Calculated properties

Within HISS, YPd2Al3 [P6/mmm] (-1.5% biaxial strain in the (10-10) plane) is found to have an average volume per atom of 17.1 A^3/atom.